orthorhombic Hf5Ru6Sn in #71, Vac_{Hf}^{×} (site 3 of 3), 24 atoms per supercell by DFT-r2SCAN -> mean outward NN displacement Δr around the defect 0.065 Å, greatest distance moved by any host atom 0.108 Å
hexagonal ordered Sc1.5Al0.5N in #194, Vac_{N}^{×}, 48 atoms per supercell by DFT-r2SCAN -> mean outward NN displacement Δr around the defect 0.067 Å, greatest distance moved by any host atom 0.072 Å
orthorhombic Cd3ZnSe2Te2 in #25, Vac_{Te}^{×} (next to 2 Cd and 2 Zn), 32 atoms per supercell by DFT-HSE06 -> mean outward NN displacement Δr around the defect -0.138 Å, greatest distance moved by any host atom 0.814 Å
Mg2SiO4 in I-42d, neutral O vacancy, 56-atom cell by DFT-HSE06 -> mean outward NN displacement Δr around the defect -0.194 Å, greatest distance moved by any host atom 0.205 Å